{"compound": "clean Ir(111)", "system": "surface Ir atom (bonded to 9 Ir, and to C of the adsorbate; 0.2 Å above the adsorbate-free surface's top heavy atom) beside reacted Co(CO)3(NO) (split into C2CoNO3 (on Ir) and CO (on Ir)), surface coverage 0.98 nm⁻²", "method": "r²SCAN on r²SCAN+rVV10 geometries", "remark": "other products may be lower", "initial-state Bader charge of Ir (no core hole) [e]": 0.09, "final-state Bader charge of Ir, including the core-hole charge [e]": -0.07}